Calculations on a shorted Hf0.5Zr0.5O2-based FeCAP (Pca21 phase, (111) orientation) with Ir(111) electrodes (6 cation planes thick, ordered alloy, fcc Ir strained to fit the film, abrupt single-domain model, polarization counted from cubic fluorite, with 1/2 O removed for each outermost cation at its top interface, polarized away from the top interface) with r²SCAN+rVV10 (remark: not checked against measurements) yield an out-of-plane zero-field polarization of the structure at the film center, relative to cubic fluorite of 34.4 μC cm⁻², a D at the film center of 35.3 μC cm⁻², a strain normal to the interface at the film's mid-thickness, taking bulk with the same in-plane lattice as zero of -0.1 % and a bulk ⟨Δz⟩ (mean out-of-plane polar cation–anion offset) of 0.17 Å.